At the harmonic transition-state theory on rev-vdW-DF2 level, *CHC(O)CHCO + *O → *CC(O)CHCO + *OH on Rh(100) (remark: this method missed its lab check on barriers) shows a log10(k$_f$/s⁻¹) at 200 °C, per site at unit coverages of 3.3, a log10(k$_f$/s⁻¹) at 300 °C, per site at unit coverages of 5.0, a log10(k$_f$/s⁻¹) at 400 °C, per site at unit coverages of 6.1 and a log10 of the backward rate constant in site⁻¹ s⁻¹ at 300 °C and unit coverages of 4.5.
According to harmonic transition-state theory on r2SCAN+rVV10//rev-vdW-DF2, the elementary step CH$_3$C(CH$_3$)OH* + * → CH$_3$C(CH$_2$)OH* + H* on Pt(111) (remark: the same calculation in rev-vdW-DF2 missed its lab check on barriers) has a log10 of the forward rate constant in s⁻¹ at 200 °C of 6.9, a log10 of the forward rate constant in s⁻¹ at 300 °C of 7.9, a log10 of the forward rate constant in s⁻¹ at 400 °C of 8.6 and a log10 of the backward rate constant in site⁻¹ s⁻¹ at 300 °C and unit coverages of 4.3.
According to harmonic transition-state theory on r2SCAN+rVV10//rev-vdW-DF2, bond scission in adsorbed CH$_3$N(CH$_3$)CH$_2$C(CH$_3$)O yielding CH$_3$N(CH$_3$)CH$_2$C(CH$_2$)O* + H* on the Ni/Si termination of NiSi(010) (Miller indices for b < a < c) (remark: the same calculation in rev-vdW-DF2 missed its lab check on barriers) has a log10 of the forward rate constant in s⁻¹ at 200 °C of -0.2, a log10 of the forward rate constant in s⁻¹ at 300 °C of 2.1, a log10 of the forward rate constant in s⁻¹ at 400 °C of 3.7, a log10 of the backward rate constant in site⁻¹ s⁻¹ at 300 °C and unit coverages of 5.1 and a log10 γ at 300 °C, γ = reaction probability per gas-surface collision of 0.0.
At the harmonic transition-state theory on RPBE//rev-vdW-DF2 level, the reaction of adsorbed H$_2$ with adsorbed O to give adsorbed OH and adsorbed H on the (110) surface of RuAl terminated by both Al and Ru (remark: DFT didn't follow the whole path) shows a log10(k$_f$/s⁻¹) at 200 °C, per site at unit coverages of -1.2, a log10(k$_f$/s⁻¹) at 300 °C, per site at unit coverages of 1.2, a log10(k$_f$/s⁻¹) at 400 °C, per site at unit coverages of 2.9 and a log10 of the backward rate constant in site⁻¹ s⁻¹ at 300 °C and unit coverages of 2.2.
According to harmonic transition-state theory on optB88-vdW//rev-vdW-DF2, the elementary step CH$_3$CH* → CH$_2$CH* + H* on D0₂₃-type ZrAl$_3$(110) with Al termination (remark: the same calculation in rev-vdW-DF2 missed its lab check on barriers) has a log10 of the forward rate constant in s⁻¹ at 200 °C of 0.1, a log10 of the forward rate constant in s⁻¹ at 300 °C of 2.3, a log10 of the forward rate constant in s⁻¹ at 400 °C of 3.8 and a log10 of the backward rate constant in site⁻¹ s⁻¹ at 300 °C and unit coverages of 5.8.
According to harmonic transition-state theory on optB88-vdW//rev-vdW-DF2, Al(CH$_3$)$_2$Cl* dissociation to Al(CH$_3$)$_2$* and Cl* on the Al/Co-terminated CoAl(110) surface at a preadsorbed Al coverage of 14.3 nm⁻² (cell cross-section 0.91 nm^2) (remark: the same calculation in rev-vdW-DF2 missed its lab check on clean surfaces' barriers; it may split as it lands; further bonds break past the saddle) has a log10 of the forward rate constant in s⁻¹ at 200 °C of 10.4, a log10 of the forward rate constant in s⁻¹ at 300 °C of 10.8 and a log10 of the forward rate constant in s⁻¹ at 400 °C of 11.2.
At the harmonic transition-state theory on rev-vdW-DF2 level, the reaction EtCpH* → (EtCp)* + H* on Al-terminated Ni2Al3(10-11) (EtCpH: 1-ethylcyclopentadiene) (remark: this method missed its lab check on barriers) shows a log10 of the forward rate constant in s⁻¹ at 200 °C of 8.5, a log10 of the forward rate constant in s⁻¹ at 300 °C of 9.4, a log10 of the forward rate constant in s⁻¹ at 400 °C of 10.1, a log10 of the backward rate constant in site⁻¹ s⁻¹ at 300 °C and unit coverages of 5.6 and a log10 γ at 300 °C, γ = reaction probability per gas-surface collision of 0.0.
At the harmonic transition-state theory on RPBE//rev-vdW-DF2 level, cleavage of Si$_2$H$_6$* to 2 SiH$_3$* on Co/Si-terminated CoSi(100) at 4.3 PF$_3$ nm⁻² precoverage (cell cross-section 1.17 nm^2) (remark: the barrier may be too high, as the path starts above the reactants' lowest state; a lower path, on which other bonds change too, may exist) shows a log10 of the forward rate constant in s⁻¹ at 200 °C of -15.8, a log10 of the forward rate constant in s⁻¹ at 300 °C of -11.1, a log10 of the forward rate constant in s⁻¹ at 400 °C of -7.8, a log10 of the backward rate constant in site⁻¹ s⁻¹ at 300 °C and unit coverages of -11.3 and a decadic logarithm of the reactive sticking coefficient at 300 °C in the absence of blocking by the layer of -28.5.
According to harmonic transition-state theory on optB88-vdW//rev-vdW-DF2, the reaction Co(Cp)* + H* → Co* + CpH* on Co/Si-terminated CoSi2(110) (remark: the same calculation in rev-vdW-DF2 missed its lab check on barriers; the saddle is only one stage's, and another may be higher; DFT didn't follow the whole path) has a log10(k$_f$/s⁻¹) at 200 °C, per site at unit coverages of 4.8, a log10(k$_f$/s⁻¹) at 300 °C, per site at unit coverages of 6.5, a log10(k$_f$/s⁻¹) at 400 °C, per site at unit coverages of 7.6 and a log10 of the backward rate constant in site⁻¹ s⁻¹ at 300 °C and unit coverages of 1.3.
According to harmonic transition-state theory on rev-vdW-DF2, Si$_2$H$_6$* → SiH$_3$SiH$_2$* + H* on Cl-precovered, Si-terminated tetragonal MoSi$_2$(112) (8.1 Cl/nm²) (cell cross-section 1.24 nm^2) (remark: this method missed its lab check on clean surfaces' barriers; the surface itself rearranges; the layer has a lower arrangement that the search missed; the saddle has no imaginary mode on a rigid slab; the layer rearranges into a higher form than its reference, and a lower one may exist; may include a further rebuilding of the surface) has a log10 of the forward rate constant in s⁻¹ at 200 °C of 3.2, a log10 of the forward rate constant in s⁻¹ at 300 °C of 4.5 and a log10 of the forward rate constant in s⁻¹ at 400 °C of 5.5.
According to harmonic transition-state theory on r2SCAN+rVV10//rev-vdW-DF2, the surface reaction CH$_3$CH_ads → CH$_3$C_ads + H_ads on C54-type TiSi$_2$(131) terminated by both Si and Ti atoms (axis convention a < b < c) (remark: the same calculation in rev-vdW-DF2 missed its lab check on barriers) has a log10 of the forward rate constant in s⁻¹ at 200 °C of 4.9, a log10 of the forward rate constant in s⁻¹ at 300 °C of 6.4, a log10 of the forward rate constant in s⁻¹ at 400 °C of 7.4 and a log10 of the backward rate constant in site⁻¹ s⁻¹ at 300 °C and unit coverages of 8.5.
According to harmonic transition-state theory on RPBE//rev-vdW-DF2, the reaction chd* → cyclo[CH2CHCHCHCHCH]* + H* on Ru(0001) precovered with 11.8 F per nm² (1.02 nm² cell, chd: 1,3-cyclohexadiene) (remark: includes a transfer of charge that depends on the cell, and is probably overstated; the barrier may be too low, as DFT didn't follow the whole path; may be too fast, as any rise to the separated fragments isn't counted) has a log10 of the forward rate constant in s⁻¹ at 200 °C of -0.8, a log10 of the forward rate constant in s⁻¹ at 300 °C of 1.4 and a log10 of the forward rate constant in s⁻¹ at 400 °C of 3.0.
At the harmonic transition-state theory on optB88-vdW//rev-vdW-DF2 level, the reaction Cu(hfac)(cod)* + O* → Cu(cod)* + CF3C(O)2CHC(CF3)O* on Cu(111) (cod: 1,5-cyclooctadiene, hfac: hexafluoroacetylacetonate) (remark: the same calculation in rev-vdW-DF2 missed its lab check on barriers; the saddle is only one stage's, and another may be higher; a lower minimum lies just before the saddle; DFT didn't follow the whole path) shows a log10(k$_f$/s⁻¹) at 200 °C, per site at unit coverages of 13.0, a log10(k$_f$/s⁻¹) at 300 °C, per site at unit coverages of 13.0 and a log10(k$_f$/s⁻¹) at 400 °C, per site at unit coverages of 13.0.
At the harmonic transition-state theory on r2SCAN+rVV10//rev-vdW-DF2 level, the reaction SiHCl$_3$* → SiHCl$_2$* + Cl* on Si-terminated NiSi$_2$(111) precovered with 7.8 CO per nm² (cell cross-section 1.15 nm^2) (remark: the same calculation in rev-vdW-DF2 missed its lab check on clean surfaces' barriers; the surface itself rearranges; the layer rearranges into a lower form than its reference; the layer has a lower arrangement that the search missed; counts from the reactant's rearranged layer; the top may be too high, as its layer is in a higher form than the reactant's; the layer is metastable; the barrier may be too low, as DFT didn't follow the whole path) shows a log10 of the forward rate constant in s⁻¹ at 200 °C of -8.7, a log10 of the forward rate constant in s⁻¹ at 300 °C of -4.9 and a log10 of the forward rate constant in s⁻¹ at 400 °C of -2.2.
At the harmonic transition-state theory on r2SCAN+rVV10//rev-vdW-DF2 level, the elementary step CHC(O)O* + * → CHCO* + O* on Ir(100) (remark: the same calculation in rev-vdW-DF2 missed its lab check on barriers; no saddle was found on the path) shows a log10 of the forward rate constant in s⁻¹ at 200 °C of 8.0, a log10 of the forward rate constant in s⁻¹ at 300 °C of 9.2, a log10 of the forward rate constant in s⁻¹ at 400 °C of 10.1 and a log10 of the backward rate constant in site⁻¹ s⁻¹ at 300 °C and unit coverages of 9.3.
According to harmonic transition-state theory on RPBE//rev-vdW-DF2, the Si$_3$H$_8$* → SiH$_3$SiHSiH$_3$* + H* step on RhSi(011) with Si termination, MnP prototype, axes b < a < c, and 10.1 F per nm² preadsorbed (cell cross-section 1.58 nm^2) (remark: the surface itself rearranges; the layer rearranges into a lower form than its reference; the layer has a lower arrangement that the search missed; counts from the reactant's rearranged layer; the top may be too high, as its layer is in a higher form than the reactant's; may include a further rebuilding of the surface; DFT didn't follow the whole path; the reactant is unbound in this method, so this means little) has a log10 of the forward rate constant in s⁻¹ at 200 °C of 8.9, a log10 of the forward rate constant in s⁻¹ at 300 °C of 9.6 and a log10 of the forward rate constant in s⁻¹ at 400 °C of 10.1.